With HSE06-D3(BJ) on r2SCAN+rVV10 geometries, we obtain for a bilayer of GaSe-type GaInS2 (S-In-Ga-S from the bottom) on ZrS2 in AbC BaaB stacking (sites lettered from the bottom, anions in capitals, strained to a common lattice) (remark: not checked against measurements) an out-of-plane potential difference (top minus bottom, in vacuum) of 409.4 mV. Calculations on a parallel bilayer of GaSe-type AlSe on ZrS2 in AbC CaaC stacking (site order bottom to top, uppercase = anion, coherently strained layers) with rev-vdW-DF2 (remark: not checked against measurements) yield an out-of-plane potential difference (top minus bottom, in vacuum) of 178.4 mV. With optB86b-vdW, we obtain for a HfSSe/GaSe van der Waals bilayer in AbbA AcB stacking, upper HfSSe layer with Se facing GaSe, S facing vacuum and Hf in between (site order bottom to top, uppercase = anion, coherently strained layers) (remark: not checked against measurements) an out-of-plane potential difference (top minus bottom, in vacuum) of -62.8 mV. With rev-vdW-DF2, we obtain for a bilayer of GaSe-type Ga2SSe (Se-Ga-Ga-S from the bottom) on GaS midway between AbbA BaaB and AbbA CbbC stacking (site order bottom to top, uppercase = anion, coherently strained layers) (remark: not checked against measurements) an out-of-plane potential difference (top minus bottom, in vacuum) of -242.8 mV. Calculations on the AbA–BcB stacking of bilayer MoSSe with its Se-Mo-S sheets in Se-to-Se contact (in-plane lattice strained -2% along both axes, site letters run upward, cations lowercase and anions uppercase) with HSE06-D3(BJ) on r2SCAN+rVV10 geometries (remark: not checked against measurements) yield an out-of-plane potential difference (top minus bottom, in vacuum) of -28.0 mV. With rev-vdW-DF2, we obtain for a bilayer of BiTeBr (Te-Bi-Br from the bottom) in AbC CbA stacking (stacking sequence read from the bottom up, capital letters denote anions) (remark: not checked against measurements) an out-of-plane potential difference (top minus bottom, in vacuum) of -1541.2 mV. With HSE06-D3(BJ) on r2SCAN+rVV10 geometries, we obtain for a bilayer of WSiGeN4 (N-Ge-N-W-N-Si-N from the bottom) on WSi2N4 in AbBcBbA AbBcBbA stacking (sites lettered from the bottom, anions in capitals, strained to a common lattice) (remark: not checked against measurements) an out-of-plane potential difference (top minus bottom, in vacuum) of 556.3 mV.